Q: What does HSE06 hybrid DFT give for Br incorporated on the O sublattice (BrO) in bixbyite diindium trioxide in #206 (charge +2, spin 1/2, about C1 symmetry, nucleus: In with 4 O at 2.05 to 2.13 Å and 1 Br at 2.48 Å, 2.54 Å from the atom with the most spin) (remark: the isotropic part lacks core polarization)?
A: The smallest-magnitude principal value of the ¹¹⁵In hyperfine tensor is -11.5 MHz, the A(¹¹⁵In) principal value (second largest in magnitude) is -15.9 MHz and the largest-magnitude principal component of the indium-115 hyperfine interaction is -20.5 MHz.